DFT results

m-HfO2, Ta interstitial (Ta_i), defect charge of +1; DFT-r2SCAN (remark: such values missed their lab check, which had only other elements; the frozen core may make Hf's shifts 10 to 20% too large); initial-state Hf 4f binding-energy shift from the perfect crystal (one atom 3.3 Å from the defect's centre, the higher in value of 2 sorts there) 0.31 eV